{"formula": "Cl-covered Mo(110) at a coverage of 10.7 Cl atoms/nm², starting from the clean surface", "case": "0.84 nm² cell", "xc": "r2SCAN+rVV10", "remark": "from a provisional projection", "average Cl–Mo ICOHP of added Cl bonded to 3 Mo [eV]": -2.29, "mean ICOBI per Cl–Mo bond, added Cl with 3 Mo neighbors": 0.32}